Computed values

With v2-sregTM, we obtain for NiAs-type AlAs a D(E) averaged from about 0.4 eV below to about 0.4 eV above E_F of 0.205 states/eV per atom. Calculations on a neutral Zn self-interstitial (Zn_i) in tetragonal GaZn3Sr (No. 107) (25-atom host supercell) with r2SCAN yield a D(E) averaged from about 0.4 eV below to about 0.4 eV above E_F of 0.361 states/eV per atom.